1. FeAs2 (I4/mcm): DFT-HSE06 calculated band gap 0.00 eV; vs experimental value: FeAs2 (marcasite/loellingite type, Pnnm): band gap = 0.2 eV (300 to 550 K, thermal gap, from slope Eg/2kT, resistivity vs temperature)
2. PtSn3S7Se (No. 160): DFT-PBEsol (remark: without LO-TO splitting) highest zone-center phonon 335 cm⁻¹
3. IrCuIn2 (No. 47): DFT-HSE06 (remark: doubtful: it includes the strain energy of another functional's geometry) formation energy -0.10 eV per atom
4. Fr2CsScF6 (No. 87): DFT-PBEsol formation energy -3.27 eV per atom